Crystal & Method & Remark & Energy change on moving the defect from bulk TaN to the boundary (negative if energetically favourable) [eV] \\
\hline
diffusion of the pair of substitutional Si and a vacancy on Ta sites along the (11-22) twin boundary in WC-type TaN & RPBE & not checked against measurements; not relaxed in its magnetic state & -3.31 \\